{"formula": "beta-MoSi2", "case": "iron replacing molybdenum, 1 in 9", "xc": "LDA+U", "theoretical electronic gap between occupied and empty levels [eV]": 0.000}
{"formula": "ordered Sn0.4Si0.1Ge0.5", "sg": "Cm, #8", "xc": "r2SCAN", "unit-cell edge length a [Å]": 14.08, "b [Å]": 4.239, "c lattice constant [Å]": 10.44}
{"formula": "Ca4AuSnN2", "sg": "Amm2", "case": "(010) surface, 5.2 Å film", "xc": "optB88-vdW", "remark": "doubtful: it includes the strain energy of another functional's geometry", "surface energy [J/m2]": 1.23}
{"formula": "magnesium cadmium mercury sulfide Mg3Cd2HgS6", "sg": "Cm, #8", "case": "neutral sulfur vacancy defect (site 3 of 6), 36-atom cell", "xc": "HSE06", "theoretical widest DOS gap near the Fermi level E_F [eV]": 2.308, "theoretical electronic gap between occupied and empty levels [eV]": 2.308}
{"formula": "Ti2Ru3IrAl2", "sg": "P4/mmm", "case": "Mo substituting for Ru (next to 4 Al and 4 Ti), 1 in 12", "xc": "r2SCAN+rVV10", "density of states N(E) averaged over approximately E_F ± 0.4 eV [states/eV per atom]": 0.447}
{"formula": "aluminum carbide Al2C", "sg": "P63/mmc, #194", "xc": "PET-OMAD-S (machine-learned potential)", "E_form [eV per atom]": 0.02}
{"formula": "Au1 C2 S1 V4", "sg": "P-6m2, #187", "case": "neutral sulfur on the gold site, 32-atom cell, from the pure elements", "xc": "BEEF-vdW", "E_f [eV]": -0.41}
{"formula": "Nb2 S7 Se3 Sn3", "sg": "Cm, #8", "case": "2D form, 1 layer", "xc": "rVV10", "conduction band minimum below the vacuum level [eV]": 5.60}